{"compound": "alpha-Al2O3", "system": "Al vacancy, charge -2, spin 1/2, about C1 symmetry, nucleus: Al with 6 O at 1.86 to 1.94 Å, 1.89 Å from the atom with the most spin", "method": "DD-PBE0 on HSE06 geometries", "e²qQ/h of ²⁷Al [MHz]": -3.75, "net unpaired spin inside the atomic Voronoi polyhedron [electrons]": -0.005}
{"compound": "AlN", "system": "As at the Al position, charge -3, spin 1/2, about C1 symmetry, nucleus: Al with 4 N at 1.84 to 1.92 Å, 2.73 Å from the atom with the most spin", "method": "DD-PBE0 on HSE06 geometries", "remark": "this charge is never the stable one", "e²qQ/h of ²⁷Al [MHz]": -5.76, "net unpaired spin inside the atomic Voronoi polyhedron [electrons]": 0.025}